Calculated properties

| Crystal | Space group | System | Functional | Remark | E_surf [J m⁻²] |
|---|---|---|---|---|---|
| La2InGe | Amm2 | (010) surface, 13.9 Å film | PET-OMat-S (machine-learned potential) | - | 0.9 |
| SrAgAl2Si | Imm2 | (010) surface, 10.9 Å film | DFT (PBEsol) | - | 1.0 |
| NiHfGe₂ | Pmn2₁ | (100)-oriented surface, 3.9 Å thick film | DFT (PBEsol) | - | 1.4 |
| PbBrI | Pnma | (001) surface, 10.6 Å film | PET-MAD-S 1.6+D3(BJ) (machine-learned potential) | doubtful: the cell's symmetry or starting geometry may have kept it from a lower structure | 0.4 |
| LaRuFeP2 | I-4m2 | (100) surface, 7.8 Å film | HISS | doubtful: it includes the strain energy of another functional's geometry | 1.8 |
| NbRh5 | Cmmm | (100) surface, 7.7 Å film | DFT-LDA | doubtful: it includes the strain energy of another functional's geometry | 3.2 |
| RuMnScSi₂ | I4̄m2 | (100)-oriented surface, 7.7 Å thick film | HSEsol | doubtful: it includes the strain energy of another functional's geometry | 2.2 |
| bismuth indate | Pnma | (001)-oriented surface, 11.2 Å thick film | DFT-LDA | doubtful: it includes the strain energy of another functional's geometry | 1.1 |
| W₄VSi₃ | I4/mcm | (101)-oriented surface, 10.7 Å thick film | HISS | doubtful: it includes the strain energy of another functional's geometry | 2.7 |
| Cu₂PdSc₂ | P4/mbm | (100)-oriented surface, 13.7 Å thick film | HSE06 hybrid DFT | doubtful: it includes the strain energy of another functional's geometry | 1.2 |
| ordered Mg₀.₄Cd₀.₆S | I4̄m2 | (100)-oriented surface, 4.1 Å thick film | r2SCAN meta-GGA | - | 0.5 |
| thallous fluoride | Pmmn | (010)-oriented surface, 13.3 Å thick film | SevenNet-0 (machine-learned potential) | - | 0.2 |
| In₂PtCa₈ | C2/m | (001)-oriented surface, 6.7 Å thick film | AM05 | doubtful: it includes the strain energy of another functional's geometry | 0.8 |
| Al₄Pt₂Rh | R3̄m | (101̄1)-oriented surface, 10.8 Å thick film | PET-OMat-S (machine-learned potential) | - | 1.5 |
| Zr₄N₅ | C2/m | (001)-oriented surface, 6.8 Å thick film | PET-MAD-S 1.6 (machine-learned potential) | - | 1.4 |
| Co₂LaP₂ | P4/nmm | (100)-oriented surface, 4.0 Å thick film | r²SCAN+rVV10 | doubtful: it includes the strain energy of another functional's geometry | 1.4 |
| BaAu2Si | I41/amd | (110) surface, 9.4 Å film | DFT-LDA | doubtful: it includes the strain energy of another functional's geometry | 0.6 |
| AlAg₃Au₄ | P4/mmm | (110)-oriented surface, 10.5 Å thick film | DFT (PBEsol) | - | 1.1 |
| NaO₄I | C2/c | (001)-oriented surface, 11.7 Å thick film | r2SCAN meta-GGA | - | 0.3 |
| PdRb₂P₂ | Cmcm | (100)-oriented surface, 6.5 Å thick film | HSEsol | doubtful: it includes the strain energy of another functional's geometry | 0.2 |
| CuAg₆ | R3̄ | (112̄0)-oriented surface, 3.7 Å thick film | HSE06 hybrid DFT | doubtful: it includes the strain energy of another functional's geometry | 0.9 |
| BiIrS | Pca2₁ | (100)-oriented surface, 9.2 Å thick film | r²SCAN+rVV10+SOC | doubtful: it includes the strain energy of another functional's geometry | 1.2 |
| Al₂InSb₃ | Imm2 | (010)-oriented surface, 13.3 Å thick film | PET-OMat-S (machine-learned potential) | - | 0.5 |
| AlGa₈Pd₆ | R3̄ | (101̄1)-oriented surface, 11.7 Å thick film | r2SCAN meta-GGA | - | 1.3 |
| In₅Y₄Ba | P4/mmm | (110)-oriented surface, 5.3 Å thick film | HSE06 hybrid DFT | doubtful: it includes the strain energy of another functional's geometry | 0.8 |
| Zr4CrZn3 | P4/mmm | (110) surface, 4.6 Å film | HSE06 hybrid DFT | doubtful: it includes the strain energy of another functional's geometry | 1.6 |
| W2Pt3Pd | Pmm2 | (110) surface, 9.0 Å film | DFT (PBEsol) | - | 2.3 |
| ordered Zr₀.₅Ti₀.₅Pd | P4/mmm | (110)-oriented surface, 10.8 Å thick film | r²SCAN-L | doubtful: it includes the strain energy of another functional's geometry | 1.5 |
| RuV₈ | I4/mmm | (101)-oriented surface, 5.6 Å thick film | HSE06 hybrid DFT | doubtful: it includes the strain energy of another functional's geometry | 3.1 |
| Cu₂Pt₃Fe | Cmmm | (010)-oriented surface, 11.7 Å thick film | EAM (force field) | - | 2.6 |
| InPdTi | P6₃/mmc | (101̄0)-oriented surface, 4.0 Å thick film | PET-OMAD-S (machine-learned potential) | - | 1.6 |
| GaZnMn₄C₂ | P6̄m2 | (112̄0)-oriented surface, 5.7 Å thick film | r2SCAN meta-GGA | doubtful | 1.9 |